DFT results

When La/Mo co-doped tetragonal HfO2 (P42/nmc) with 6.25% La and 3.12% Mo on the cation sites (fully relaxed Hf29La2MoO64 supercell, one special quasi-random structure) is calculated with DFT (PBEsol) (remark: the same calculation in r2SCAN+rVV10 missed its lab check; the tetragonal cell is distorted, and is tetragonal only on average), the energy relative to the polar orthorhombic Pca2_1 phase is 25.4 meV per formula unit.

We ran HSE06 on r2SCAN+rVV10 geometries on (La,Gd):HfO2, tetragonal P42/nmc, 3.12% La plus 3.12% Gd cation-site substitution with compensating vacancies on 1.56% of O sites (fully relaxed Hf30LaGdO63 supercell, one special quasi-random structure) (remark: the same calculation in r2SCAN+rVV10 missed its lab check; the tetragonal cell is distorted, and is tetragonal only on average) and found that its energy relative to the polar orthorhombic Pca2_1 phase is 16.5 meV per formula unit.

When antipolar orthorhombic (Pbca) ZrO2 doped with 12.5 cat.% Te (fully relaxed Zr28Te4O64 supercell, one special quasi-random structure) is calculated with DFT-LDA (remark: not checked against measurements), the energy relative to the polar orthorhombic Pca2_1 phase is 5.0 meV per formula unit.

When antipolar Pbca-HfO2 with 12.5% of the host cations replaced by lanthanum and 3.12% of the oxygen sites left vacant to compensate (fully relaxed Hf28La4O62 supercell, one special quasi-random structure) is calculated with DFT (PBEsol) (remark: not checked against measurements), the energy relative to the polar orthorhombic Pca2_1 phase is -1.5 meV per formula unit.

When antipolar orthorhombic (Pbca) Hf0.5Zr0.5O2 with Nb on 6.25% of the cation sites and N on 3.12% of the anion sites (stress-free, one quasi-random Hf15Zr15Nb2O62N2 cell) is calculated with DFT (r2SCAN) (remark: not checked against measurements), the energy relative to the polar orthorhombic Pca2_1 phase is -10.6 meV per formula unit.

We ran r2SCAN+rVV10 on non-polar orthorhombic (Pbcn) HfO2 with Si on 12.5% of the cation sites, with the dopants filling adjacent cation planes in turn, normal to the polar phase's a axis (supercell of Hf28Si4O64, σij = 0 for all components) (remark: not checked against measurements) and found that its energy relative to the polar orthorhombic Pca2_1 phase is 25.1 meV per formula unit.

We ran HSE06 on r2SCAN+rVV10 geometries on tetragonal (P42/nmc) ZrO2 with uncompensated vacancies on 6.25% of the O sites (stress-free, Zr32O60 cell) (remark: the same calculation in r2SCAN+rVV10 missed its lab check) and found that its energy relative to the polar orthorhombic Pca2_1 phase is 8.4 meV per formula unit.

We ran DFT (PBEsol) on antipolar orthorhombic (Pbca) ZrO2 with B on 6.25% of the cation sites and compensating vacancies on 1.56% of the O sites (stress-free, one quasi-random Zr30B2O63 cell) (remark: not checked against measurements) and found that its energy relative to the polar orthorhombic Pca2_1 phase is -3.0 meV per formula unit.

When antipolar Pbca-ZrO2 with 6.25% of the host cations replaced by samarium and 1.56% of the oxygen sites left vacant to compensate (fully relaxed Zr30Sm2O63 supercell, one special quasi-random structure) is calculated with r2SCAN+rVV10 (remark: not checked against measurements), the energy relative to the polar orthorhombic Pca2_1 phase is -7.9 meV per formula unit.

When La/Ta co-doped tetragonal Hf0.5Zr0.5O2 (P42/nmc) with 3.12% La and 3.12% Ta on the cation sites (fully relaxed Hf15Zr15LaTaO64 supercell, one special quasi-random structure) is calculated with HSE06 on r2SCAN+rVV10 geometries (remark: the same calculation in r2SCAN+rVV10 missed its lab check), the energy relative to the polar orthorhombic Pca2_1 phase is 47.4 meV per formula unit.

We ran DFT-LDA on monoclinic (P21/c) ZrO2 with Ce on 3.12% of the cation sites (stress-free, one quasi-random Zr31CeO64 cell) (remark: not checked against measurements) and found that its energy relative to the polar orthorhombic Pca2_1 phase is -32.6 meV per formula unit.

When Ta:ZrO2, tetragonal P42/nmc, 12.5% cation-site substitution with 3.12% cation-site vacancies as charge compensation (fully relaxed Zr27Ta4O64 supercell, one special quasi-random structure) is calculated with DFT-LDA (remark: the same calculation in r2SCAN+rVV10 missed its lab check), the energy relative to the polar orthorhombic Pca2_1 phase is 13.1 meV per formula unit.

When tetragonal (P42/nmc) HfO2 with Sn on 3.12% of the cation sites (stress-free, one quasi-random Hf31SnO64 cell) is calculated with DFT-LDA (remark: the same calculation in r2SCAN+rVV10 missed its lab check), the energy relative to the polar orthorhombic Pca2_1 phase is 65.7 meV per formula unit.

When (Lu, Ta) co-doped monoclinic ZrO2 (P21/c) with 12.5% Lu and 12.5% Ta on the cation sites (fully relaxed Zr24Lu4Ta4O64 supercell, one special quasi-random structure) is calculated with DFT (PBEsol) (remark: not checked against measurements), the energy relative to the polar orthorhombic Pca2_1 phase is -43.1 meV per formula unit.

When (Al,Gd):ZrO2, tetragonal P42/nmc, 3.12% Al plus 3.12% Gd cation-site substitution with compensating vacancies on 1.56% of O sites (fully relaxed Zr30AlGdO63 supercell, one special quasi-random structure) is calculated with DFT (PBEsol) (remark: the same calculation in r2SCAN+rVV10 missed its lab check), the energy relative to the polar orthorhombic Pca2_1 phase is -8.8 meV per formula unit.

When P21/c monoclinic HfO2 with cation-site Ta (6.25%) and anion-site N (3.12%) (fully relaxed Hf30Ta2O62N2 supercell, one special quasi-random structure) is calculated with DFT (r2SCAN) (remark: not checked against measurements), the energy relative to the polar orthorhombic Pca2_1 phase is -70.2 meV per formula unit.

When W-doped monoclinic Hf0.5Zr0.5O2 (P21/c) with 6.25% of cation sites doped and charge-compensating cation vacancies on 3.12% of cation sites (fully relaxed Zr15Hf14W2O64 supercell, one special quasi-random structure) is calculated with DFT (PBEsol) (remark: not checked against measurements), the energy relative to the polar orthorhombic Pca2_1 phase is -48.4 meV per formula unit.

When antipolar Pbca ZrO2 co-doped with 6.25% Al and 3.12% Ge on the cation sublattice and charge-compensated by 1.56% vacancies on the O sublattice (fully relaxed Zr29Al2GeO63 supercell, one special quasi-random structure) is calculated with r2SCAN+rVV10 (remark: not checked against measurements; the polar phase is strongly distorted), the energy relative to the polar orthorhombic Pca2_1 phase is 20.9 meV per formula unit.

When Hf0.25Zr0.75O2 in the monoclinic P21/c structure with 3.12% O-site vacancies, uncompensated (fully relaxed Zr24Hf8O62 supercell, one special quasi-random structure) is calculated with DFT (PBEsol) (remark: not checked against measurements), the energy relative to the polar orthorhombic Pca2_1 phase is -45.3 meV per formula unit.

We ran HSE06 on r2SCAN+rVV10 geometries on the nonpolar orthorhombic Pbcn polymorph of HfO2 at cation fractions of 3.12% La and 3.12% Nb (fully relaxed Hf30LaNbO64 supercell, one special quasi-random structure) (remark: not checked against measurements) and found that its energy relative to the polar orthorhombic Pca2_1 phase is -11.9 meV per formula unit.

When Al-doped orthorhombic Pbcn HfO2 with 18.8% of cation sites doped and charge-compensating O vacancies on 4.69% of O sites (fully relaxed Hf26Al6O61 supercell, one special quasi-random structure) is calculated with DFT (PBEsol) (remark: not checked against measurements; the polar phase is strongly distorted), the energy relative to the polar orthorhombic Pca2_1 phase is 0.6 meV per formula unit.

We ran r2SCAN+rVV10 on C-doped monoclinic ZrO2 (P21/c) with 6.25% of cation sites substituted (fully relaxed Zr30C2O64 supercell, one special quasi-random structure) (remark: not checked against measurements) and found that its energy relative to the polar orthorhombic Pca2_1 phase is -36.4 meV per formula unit.

We ran DFT (PBEsol) on Hf0.75Zr0.25O2 in the monoclinic P21/c structure with 1.56% O-site vacancies, uncompensated (fully relaxed Hf24Zr8O63 supercell, one special quasi-random structure) (remark: not checked against measurements) and found that its energy relative to the polar orthorhombic Pca2_1 phase is -52.1 meV per formula unit.

When antipolar orthorhombic (Pbca) HfO2 doped with 6.25 cat.% C (fully relaxed Hf30C2O64 supercell, one special quasi-random structure) is calculated with HSE06 on r2SCAN+rVV10 geometries (remark: not checked against measurements), the energy relative to the polar orthorhombic Pca2_1 phase is -4.3 meV per formula unit.

When antipolar Pbca-Hf0.5Zr0.5O2 with 9.38% of the host cations replaced by cadmium and 4.69% of the oxygen sites left vacant to compensate (fully relaxed Zr15Hf14Cd3O61 supercell, one special quasi-random structure) is calculated with r2SCAN+rVV10 (remark: not checked against measurements; the polar phase is strongly distorted; a more distorted form of the stress-free polar phase is lower), the energy relative to the polar orthorhombic Pca2_1 phase is -27.8 meV per formula unit.

We ran DFT-LDA on P42/nmc tetragonal ZrO2, Fe on 12.5% of cation sites, compensating O vacancies on 3.12% of O sites (fully relaxed Zr28Fe4O62 supercell, one special quasi-random structure) (remark: the same calculation in r2SCAN+rVV10 missed its lab check; the tetragonal cell is distorted, and is tetragonal only on average) and found that its energy relative to the polar orthorhombic Pca2_1 phase is -40.1 meV per formula unit.

When Y-doped m-Hf0.5Zr0.5O2 (P21/c), 6.25 cat% Y, with 1.56% compensating O vacancies (fully relaxed Hf15Zr15Y2O63 supercell, one special quasi-random structure) is calculated with DFT (r2SCAN) (remark: not checked against measurements), the energy relative to the polar orthorhombic Pca2_1 phase is -45.9 meV per formula unit.

When antipolar orthorhombic (Pbca) ZrO2 with Al on 3.12% of the cation sites and F on 1.56% of the anion sites (stress-free, one quasi-random Zr31AlO63F cell) is calculated with DFT (PBEsol) (remark: not checked against measurements), the energy relative to the polar orthorhombic Pca2_1 phase is -1.0 meV per formula unit.

We ran DFT (PBEsol) on P42/nmc tetragonal HfO2 containing 6.25% tin on the metal sites (fully relaxed Hf30Sn2O64 supercell, one special quasi-random structure) (remark: the same calculation in r2SCAN+rVV10 missed its lab check) and found that its energy relative to the polar orthorhombic Pca2_1 phase is 67.6 meV per formula unit.

When Hf0.5Zr0.5O2 in the monoclinic P21/c structure, Y content 6.25% of cation sites, oxygen-vacancy content 1.56% compensating and 3.12% uncompensated, per oxygen site (fully relaxed Hf15Zr15Y2O61 supercell, one special quasi-random structure) is calculated with r2SCAN+rVV10 (remark: not checked against measurements; a structure wasn't relaxed in its final electronic state; an electronic state is unsure), the energy relative to the polar orthorhombic Pca2_1 phase is -19.0 meV per formula unit.

When P42/nmc tetragonal Hf0.5Zr0.5O2 containing 12.5% cerium on the metal sites (fully relaxed Hf14Zr14Ce4O64 supercell, one special quasi-random structure) is calculated with HSE06 on r2SCAN+rVV10 geometries (remark: the same calculation in r2SCAN+rVV10 missed its lab check), the energy relative to the polar orthorhombic Pca2_1 phase is 34.0 meV per formula unit.

We ran DFT (r2SCAN) on monoclinic (P21/c) Hf0.5Zr0.5O2 with Al on 3.12% and Y on 3.12% of cation sites and compensating vacancies on 1.56% of O sites (fully relaxed Hf15Zr15AlYO63 supercell, one special quasi-random structure) (remark: not checked against measurements) and found that its energy relative to the polar orthorhombic Pca2_1 phase is -49.1 meV per formula unit.